DFT results

tetragonal calcium titanium oxide ((001) in-plane biaxial strain of +2%) was studied in PET-MAD-S 1.6 (machine-learned potential), where its E(ε) − E(0) equals 8.638 meV atom⁻¹ and its mean biaxial stress (tension positive) equals 6.033 GPa.

Ba2ZrTiO6 (Pmm2) ([001] axis strained uniaxially by -0.75%) was studied in rigid-ion Morse (force field) (remark: doubtful), where its E(ε) − E(0) equals 0.647 meV atom⁻¹ and its axial stress under uniaxial loading (tensile positive) equals -2.019 GPa.

Within SCAN, a sheet of WSSe (+1% biaxial strain in its plane) is found to have an E(ε) − E(0) of 3.117 meV atom⁻¹ and an average in-plane stress (tensile positive) of 1.690 N/m.

Within PBE+D3(BJ), Hf3Te4 (R-3m) ((0001) in-plane biaxial strain of +1.5%) (remark: doubtful) is found to have an E(ε) − E(0) of 3.527 meV atom⁻¹.

Ru3PtRh2 (P3m1) ((0001) in-plane biaxial strain of -2%) was studied in DFT (PBEsol) (remark: doubtful: it includes the strain energy of another functional's geometry), where its E(ε) − E(0) equals 34.29 meV atom⁻¹.

Ru (ruthenium metal) (+2.25% biaxial strain parallel to (10-10), zero out-of-plane strain) was studied in EAM (force field), where its E(ε) − E(0) equals 13.50 meV atom⁻¹ and its mean biaxial stress (tension positive) equals 8.195 GPa.

Within rigid-ion Morse (force field), Ba2SrCaTi4O12 (I4/mmm) (-1% biaxial strain in the (110) plane) is found to have an E(ε) − E(0) of 1.816 meV atom⁻¹ and a mean biaxial stress (tension positive) of -2.390 GPa.

FeNiB2 (Amm2) (+2% [010] uniaxial strain, lateral dimensions fixed) was studied in DFT (PBEsol) (remark: doubtful), where its E(ε) − E(0) equals 3.538 meV atom⁻¹.

Zr2MoRu3Si3 (Amm2) ((001) in-plane biaxial strain of +0.75%) was studied in PET-OMAD-S (machine-learned potential), where its E(ε) − E(0) equals 1.548 meV atom⁻¹ and its mean biaxial stress (tension positive) equals 2.297 GPa.

rock-salt lead(II) telluride ((110) in-plane biaxial strain of -1%) was studied in GFN1-xTB (tight binding), where its E(ε) − E(0) equals 3.588 meV atom⁻¹ and its mean biaxial stress (tension positive) equals -1.909 GPa.

orthorhombic tridymite (SiO2) (C2221) (+1.5% biaxial strain in the (001) plane, other dimensions held) was studied in MACE-MPA-0 (machine-learned potential), where its E(ε) − E(0) equals 1.455 meV atom⁻¹ and its mean biaxial stress (tension positive) equals 0.983 GPa.

Within PET-OMat-S (machine-learned potential), rutile VO2 (P42/mnm) (+2.4% biaxial strain in the (110) plane, other dimensions held) (remark: doubtful: it relaxed to a cell whose proportions differ from the given one's by over 8%) is found to have an E(ε) − E(0) of 19.80 meV atom⁻¹ and a mean biaxial stress (tension positive) of 12.14 GPa.